Computed values

| compound | space group | method | electron band mass [m_e] |
|---|---|---|---|
| CaF2HfO2 | R3m | PBEsol | 1.64 |
| ordered In0.5Ga0.5S | P63mc | PBE+D3(BJ) | 0.17 |